[DD-PBE0 on HSE06 geometries] rutile SnO2 (P42/mnm), Nb on Sn's site next to a vacancy of Sn, charge -2, spin 1/2, about C1 symmetry, nucleus: Sn with 6 O at 2.02 to 2.07 Å, 2.06 Å from the atom with the most spin (remark: the isotropic part lacks core polarization): isotropic ¹¹⁹Sn hyperfine coupling constant A_iso = 247 MHz, A_dip(¹¹⁹Sn) (A∥ = A_iso + 2A_dip) = 5.23 MHz
[PBEsol on HSE06 geometries] baddeleyite-type hafnia, Sn–Sc defect pair (Sn_{Hf}–Sc_{Hf}), charge 0, spin 1/2, about C1 symmetry, nucleus: Sn with 7 O at 2.03 to 2.42 Å, part of the defect, 5.83 Å from the atom with the most spin (remark: the isotropic part lacks core polarization): isotropic ¹¹⁹Sn hyperfine coupling constant A_iso = 11.4 MHz, A_dip(¹¹⁹Sn) (A∥ = A_iso + 2A_dip) = -0.13 MHz
[HSE06 hybrid DFT] α-quartz silicon dioxide (#154), Sn–Ge defect pair (Sn_{Si}–Ge_{Si}), charge -1, spin 1/2, about C1 symmetry, nucleus: Sn with 4 O at 1.97 to 2.08 Å, part of the defect and with the most spin (remark: a lower, rearranged state exists; the isotropic part lacks core polarization): isotropic ¹¹⁹Sn hyperfine coupling constant A_iso = -13112 MHz, A_dip(¹¹⁹Sn) (A∥ = A_iso + 2A_dip) = -173 MHz
[PBEsol on HSE06 geometries] ZB gallium(III) arsenide, Sn–N defect pair (Sn_{Ga}–N_{As}), charge 0, spin 1/2, about C3v symmetry, nucleus: Sn with 1 N at 2.37 Å and 3 As at 2.67 to 2.68 Å, part of the defect, 2.37 Å from the atom with the most spin (remark: a mean over unlike nuclei or directions; the isotropic part lacks core polarization): isotropic ¹¹⁹Sn hyperfine coupling constant A_iso = -6650 MHz, A_dip(¹¹⁹Sn) (A∥ = A_iso + 2A_dip) = -28.0 MHz
[HSE06 hybrid DFT] β-Ga2O3 (C2/m), Sn on Ga's site next to a vacancy of Ga, charge 0, spin 1, on the Ga site with 4 O at a mean 1.84 Å and the Ga site with 4 O at a mean 1.84 Å, about C2h symmetry, nucleus: Sn with 6 O at 2.03 to 2.06 Å, part of the defect, 3.68 Å from the atom with the most spin (remark: the isotropic part lacks core polarization): isotropic ¹¹⁹Sn hyperfine coupling constant A_iso = 3.27 MHz, A_dip(¹¹⁹Sn) (A∥ = A_iso + 2A_dip) = -0.59 MHz
[HSE06 hybrid DFT] cubic indium(III) oxide, Zn–Sn defect pair (Zn_{In}–Sn_{In}), charge +1, spin 1/2, on the In site with 6 O at a mean 2.19 Å and the In site with 6 O at a mean 2.19 Å, about C1 symmetry, nucleus: Sn with 6 O at 2.06 to 2.14 Å, part of the defect, 5.67 Å from the atom with the most spin (remark: a lower, rearranged state exists; the isotropic part lacks core polarization): isotropic ¹¹⁹Sn hyperfine coupling constant A_iso = 1.61 MHz, A_dip(¹¹⁹Sn) (A∥ = A_iso + 2A_dip) = -0.15 MHz